Calculated properties

## a-HfO₂ on a-Al₂O₃, Hf atom (bonded to 6 O at 1.99 to 2.71 Å; 2.2 Å from the defect's centre; 0.7 Å into the amorphous HfO2 from the interface) at an O vacancy (charge +2; 0.3 Å into the amorphous Al2O3 from the interface) in a stack
PBEsol ΔSCF on HSE06 geometries results
remark: atoms' shifts narrowly missed their lab check; one small model of the interface; includes a wider rearrangement of the stack; atoms move off their sites; the defect has rebonded away from its first site; the frozen core made Hf's shifts 21% too large in test molecules
final-state (screening) part of the Hf 4f shift (relative to the same atom without the defect): -0.02 eV

## a-HfO₂ on a-SiO₂, Hf atom (bonded to 1 H at 1.96 Å and 6 O at 2.00 to 2.42 Å; bonded to the added H; 0.4 Å into the amorphous HfO2 from the interface) at interstitial H (charge -1; 0.9 Å into the amorphous SiO2 from the interface) in a stack
PBEsol ΔSCF on HSE06 geometries results
remark: atoms' shifts narrowly missed their lab check; one small model of the interface; the frozen core made Hf's shifts 21% too large in test molecules
final-state (screening) part of the Hf 4f shift (relative to the mean line inside the amorphous HfO2 without the defect): 0.05 eV